DFT results

PBEsol run on K4AuCuAs2 (C2/m) finished: hole mass (harmonic mean over directions) = 1.651 m_e, shear modulus (Hill average) = 11.57 GPa, Young's modulus (Hill average) = 29.83 GPa, Poisson's ratio (Hill average) = 0.289, longitudinal speed of sound in a polycrystal = 3.034 km/s, transverse speed of sound in a polycrystal = 1.652 km/s
r²SCAN+D3(BJ) run on In2Sb4Te9 (Cm) (remark: doubtful: the gap is so narrow that the bands may be inverted) finished: hole mass (harmonic mean over directions) = 0.306 m_e
PBEsol run on CaMg2Hg3O6 (C2/m) finished: hole mass (harmonic mean over directions) = 1.244 m_e, shear modulus (Hill average) = 25.81 GPa, Young's modulus (Hill average) = 70.77 GPa, highest zone-centre vibration of the computed cell = 662.5 cm⁻¹, energy of mixing from MgHgO2 and CaHgO2 in the R-3m structure = 13.59 meV/atom, Poisson's ratio (Hill average) = 0.371
LDA run on monoclinic Pb2Ti4O9Cl2 (C2/m) finished: hole mass (harmonic mean over directions) = 1.803 m_e
LDA run on monoclinic As2O3 (C2), ultrathin sheet, 3 layers finished: hole mass (harmonic mean over directions) = 1.032 m_e
vdW-DF-cx run on monoclinic AcLaS4 (Cm) finished: hole mass (harmonic mean over directions) = 0.704 m_e
r²SCAN+D3(BJ)+SOC run on orthorhombic RbHg2InTe4 (I222) (remark: doubtful) finished: hole mass (harmonic mean over directions) = 0.780 m_e
PBEsol run on rhombohedral MgIn2SnO6 (R3) (remark: doubtful) finished: hole mass (harmonic mean over directions) = 1.779 m_e
r²SCAN run on monoclinic AuAlS2 (P2/c) finished: hole mass (harmonic mean over directions) = 0.379 m_e
LDA run on triclinic Cd2Zn3HgS5Te (P1) finished: hole mass (harmonic mean over directions) = 0.255 m_e
r²SCAN run on monoclinic AgBS2 (C2/c) finished: hole mass (harmonic mean over directions) = 0.765 m_e
PBEsol run on orthorhombic Cs4CuAgNb2S8 (F222) finished: hole mass (harmonic mean over directions) = 2.136 m_e, energy of mixing from Cs2AgNbS4 and Cs2CuNbS4 in the Fddd structure = 5.250 meV/atom